step CH₃OH* → CH₃O* + H* on hfac-precovered Rh(111) (1.3 hfac/nm²), 1.57 nm² cell, hfac: hexafluoroacetylacetonate by harmonic transition-state theory on rev-vdW-DF2 (remark: this method missed its lab check on clean surfaces' barriers; the barrier may be too high, as the path starts above the reactants' lowest state) -> log10 of the forward rate constant in s⁻¹ (200 °C) 2.3, log10 of the forward rate constant in s⁻¹ (300 °C) 4.3, log10 of the forward rate constant in s⁻¹ (400 °C) 5.7, log10 of the backward rate constant in s⁻¹ (300 °C, per site at unit coverages) 4.4
the reaction IrH(PF3)4* → Ir(PF3)4* + H* on Ir(111) precovered with 5.0 O per nm², 1.61 nm² cell by harmonic transition-state theory on optB88-vdW//rev-vdW-DF2 (remark: the same calculation in rev-vdW-DF2 missed its lab check on clean surfaces' barriers; the saddle is mainly another motion than the bond's breaking) -> log10 of the forward rate constant in s⁻¹ (200 °C) 6.3, log10 of the forward rate constant in s⁻¹ (300 °C) 7.2, log10 of the forward rate constant in s⁻¹ (400 °C) 7.8
the reaction Si2H6* → SiH3SiH2* + H* on Mo(110) precovered with 3.6 Br per nm², 1.12 nm² cell by harmonic transition-state theory on rev-vdW-DF2 (remark: this method missed its lab check on clean surfaces' barriers; an adsorbate has partly split; it may split as it lands; may be too fast, as any rise to the separated fragments isn't counted; a reactant or product has no intact minimum; further bonds break past the saddle) -> log10 of the forward rate constant in s⁻¹ (200 °C) 13.0, log10 of the forward rate constant in s⁻¹ (300 °C) 13.1, log10 of the forward rate constant in s⁻¹ (400 °C) 13.1
the reaction Ru(CH2CHCHCH2)(PhEt)* → Ru(CH2CHCHCH)(PhEt)* + H* on Ru(0001) precovered with 7.5 CO per nm², 1.59 nm² cell, PhEt: ethylbenzene by harmonic transition-state theory on RPBE//rev-vdW-DF2 (remark: an adsorbate's ring lies on the surface, and has nearly left its metal; an adsorbed state may be short-lived; may be too fast, as any rise to the separated fragments isn't counted; the reactant is unbound in this method, so this means little) -> log10 of the forward rate constant in s⁻¹ (200 °C) 11.7, log10 of the forward rate constant in s⁻¹ (300 °C) 12.1, log10 of the forward rate constant in s⁻¹ (400 °C) 12.4